DFT results

Mo₄C₃ (Cmmm) | DFT-HSE06 | density of states within about 0.2 eV of the Fermi level 0.324 states/eV per atom